First-principles data

formula & symmetry & method & result \\
\hline
Zr$_{10}$IrSb$_{5}$ & I422 & r2SCAN & V/N 21.8 Å^3/atom \\
PtAu$_{2}$F$_{8}$ & P$\bar{1}$ & HSE06 & theoretical min. direct gap 1.42 eV; theoretical electronic band gap E$_{g}$ with SOC included 1.41 eV; theoretical min. direct gap (incl. SOC) 1.45 eV \\
Ca$_{3}$Ga$_{2}$Ge$_{2}$ & C2/m & r2SCAN & plasma frequency 3.13 eV; RMS Fermi velocity 5.59 ×10⁵ m/s; product of electrical resistivity ρ and carrier mean free path λ 28.9 ×10⁻¹⁶ Ω m²; minimum unscreened plasma frequency 2.11 eV; ħω_p (max) 4.11 eV; ρ × λ (best axis) 18.0 ×10⁻¹⁶ Ω m² \\
Ni2PuO6 & Pnnm & r²SCAN+U & theoretical band gap of the insulating spin channel 2.07 eV \\
YAgSnS$_{4}$ & Imma & r2SCAN & silver 4d occupation number per atom 9.8; silver 4d band centre (filled states only, valence band top at zero) -2.83 eV; yttrium 4d occupation number per atom 1.6; tin 5s occupation number per atom 1.2; tin 5s band centre (filled states only, valence band top at zero) -8.04 eV; tin 5p occupation number per atom 1.9 \\
Y$_{5}$CS$_{5}$ & C2/m & r2SCAN & elastic stiffness constant C$_{46}$ 2.2 GPa \\
Zn2MnBr8 & C2/m & r²SCAN+U+rVV10 & closest Zn–Br contact distance 2.33 angstrom; closest Mn–Br contact distance 2.52 angstrom \\
Cs$_{2}$ZnRu(CN)$_{6}$ & Fm$\bar{3}$m & r²SCAN + spin-orbit coupling & SOC-induced valence-band spin splitting 0.00 meV; linear spin-splitting coefficient for holes 0.00 eV Å; spin-orbit-induced spin splitting in the conduction band 0.00 meV; conduction-band spin-splitting constant α 0.00 eV Å \\
Sc$_{2}$ZrAl$_{6}$ & P6/mmm & r2SCAN & lightness (L*) 75; a* value 1; CIE b* -1; C*$_{ab}$ 1 \\
SrRu2Sn2B & P4/mmm & r2SCAN & ΔH$_{f}$ -0.39 eV per atom \\
TbAgPb & P6$_{3}$mc & r2SCAN & small-sphere absorption in water over the 400–700 nm range 12 μm²/μm³; small-sphere absorption in water over the 700–1350 nm range 2.8 μm²/μm³ \\
Cu2MnO4 & I41/amd & r²SCAN+U & principal EFG component V$_{zz}$ at the Cu site -15.0 ×10²¹ V/m²; EFG asymmetry parameter η at the Cu site 0.17; magnitude of e²qQ/h at the Cu site 79.7 MHz; highest zero-field quadrupole resonance frequency of the Cu nuclei 40.0 MHz; principal EFG component V$_{zz}$ at the Mn site -1.18 ×10²¹ V/m²; EFG asymmetry parameter η at the Mn site 0.00 \\
La4Mg3Fe & P4/mmm & r2SCAN & maximum sphere-projected spin moment 3.06 μ_B \\
CeYbSe$_{3}$ & Cmcm & r²SCAN+rVV10 & small-sphere absorption in water over the 400–700 nm range 7.8 μm²/μm³; small-sphere absorption in water over the 700–1350 nm range 2.8 μm²/μm³ \\
Ir$_{2}$CuGa$_{2}$ & P4/mbm & r2SCAN & DOS at E$_{F}$ 0.29 per eV per atom \\
Eu$_{2}$PtSi$_{3}$ & P6/mmm & r2SCAN & Fermi-level DOS including spin-orbit effects 1.10 per eV per atom \\